Relaxed structures from a DFT study of the aqueous oxidation of the Si-Si bond of SiH(SiH3)(OH)-SiH3 (a cluster model of silicon) by peracetic acid with HF; 3 further explicit waters, its parts already together, multistep oxidation

They can include metastable forms and fragments. Learned potentials proposed many of the starting structures.

The reactants' complex (2 C, 1 F, 19 H, 7 O and 3 Si atoms, singlet), relaxed in B3LYP-D4 in a continuum of water:
32
pbc="F F F"
O -0.448 -1.313 -1.276
Si 1.168 -1.578 -1.641
Si 2.266 0.418 -2.234
Si 2.288 -2.608 0.156
O -1.204 -1.353 1.382
O -0.383 -0.744 2.381
C 0.21 0.405 1.965
C 1.133 0.933 3.018
O 0.002 0.888 0.875
F -3.879 0.814 -0.971
O -0.461 2.877 -1.027
O -1.833 0.855 -2.166
O -3.419 -0.046 1.529
H -0.681 -1.246 -0.32
H 1.181 -2.483 -2.822
H 2.474 1.294 -1.053
H 1.496 1.177 -3.256
H 3.598 0.077 -2.805
H 2.393 -1.671 1.304
H 1.584 -3.837 0.609
H 3.662 -2.974 -0.281
H -2.096 -0.854 1.465
H 1.001 0.42 3.978
H 2.165 0.784 2.662
H 0.959 2.013 3.128
H -2.954 0.833 -1.514
H -0.105 2.353 -0.282
H 0.316 3.216 -1.498
H -1.302 1.627 -1.826
H -1.319 0.048 -1.902
H -4.171 -0.593 1.804
H -3.64 0.269 0.619

The products' complex (2 C, 1 F, 19 H, 7 O and 3 Si atoms, singlet), relaxed in B3LYP-D4 in a continuum of water:
32
pbc="F F F"
O -2.023 0.701 -0.243
Si -1.112 1.35 -1.461
Si -0.219 3.379 -0.696
Si 0.639 -0.983 -2.681
O 0.122 0.34 -1.85
O 1.446 0.546 1.784
C 2.008 -0.072 0.88
C 3.192 0.474 0.139
O 1.608 -1.254 0.458
F -1.841 -1.161 3.43
O -2.554 -1.886 -0.331
O -0.526 -2.45 1.464
O -1.18 0.826 2.318
H -2.29 -0.265 -0.323
H -1.96 1.51 -2.673
H 0.708 3.152 0.441
H -1.302 4.297 -0.257
H 0.533 4.032 -1.801
H 0.127 -2.224 -2.055
H 2.118 -0.987 -2.689
H 0.137 -0.907 -4.077
H -0.969 -2.101 2.272
H 3.862 -0.329 -0.194
H 3.727 1.201 0.762
H 2.812 0.995 -0.757
H -0.305 -3.375 1.658
H -1.819 -2.205 0.245
H -2.383 -2.275 -1.202
H 0.788 -1.6 0.929
H -0.208 0.701 2.164
H -1.567 0.816 1.403
H -1.572 -0.247 2.945

An intermediate (2 C, 1 F, 19 H, 7 O and 3 Si atoms, singlet), relaxed in B3LYP-D4 in a continuum of water:
32
pbc="F F F"
O -1.121 1.033 2.922
Si -0.53 0.975 1.157
Si 1.039 -0.763 1.507
Si 0.351 3.15 1.1
O -0.405 0.769 -0.789
O 0.943 0.602 -1.259
C 1.254 1.419 -2.288
C 2.681 1.213 -2.705
O 0.475 2.208 -2.779
F -2.422 -0.914 3.198
O 0.249 -3.003 -2.179
O -1.609 -1.428 -1.334
O -2.535 -2.358 0.891
H -0.459 1.139 3.624
H -1.948 0.747 0.781
H 0.895 -1.343 2.871
H 2.431 -0.243 1.408
H 0.913 -1.877 0.529
H 1.451 3.276 0.108
H 0.891 3.547 2.43
H -0.703 4.137 0.732
H -1.132 -0.531 -1.155
H 2.716 1.106 -3.799
H 3.132 0.338 -2.221
H 3.248 2.117 -2.431
H -1.819 0 3.134
H -0.051 -3.903 -2.387
H 0.908 -3.113 -1.474
H -1.984 -1.775 -0.444
H -0.896 -2.085 -1.658
H -2.504 -1.807 1.709
H -3.461 -2.632 0.8
